{"formula": "Al1 In1 S3(10-10) surface", "sg": "P63/mmc, no. 194", "case": "6.8 Å thick film", "xc": "HSE06@PBE", "computed minimum direct energy gap [eV]": 2.062}
{"formula": "In2PAs", "sg": "P213", "xc": "PET-OMat-S (machine-learned potential)", "average volume per atom [A^3/atom]": 26}
{"formula": "Ni1 Te2 Zn1(10-10) surface", "sg": "P-3m1, no. 164", "case": "11.0 Å thick film", "xc": "DFT (PBEsol)", "surface energy γ [J/m2]": 0.4}
{"formula": "3C-SiC(110) surface", "sg": "F-43m, no. 216", "case": "4.6 Å layer with hydrogen surface passivation", "xc": "DFT-LDA", "valence band maximum below the vacuum level [eV]": 5.4}